First-principles data

Within HSE06, a defect pair of a boron-for-silicon substitution and a boron-for-silicon substitution in 4H-SiC (P63mc) (4H polytype, charge -1, spin 1/2, on the hexagonal site of Si and the hexagonal site of Si, about C1 symmetry, nucleus: C with 1 B at 1.79 Å and 3 Si at 1.88 to 1.89 Å, 2.72 Å from the atom with the most spin) is found to have an A(¹³C) principal value (smallest in magnitude) of 34.6 MHz, a middle principal component of the carbon-13 HFC tensor (ordered by magnitude) of 34.7 MHz, a largest-magnitude principal value of the ¹³C hyperfine tensor of 57.8 MHz and a core spin-polarisation contribution to the ¹³C Fermi contact term of -7.99 MHz.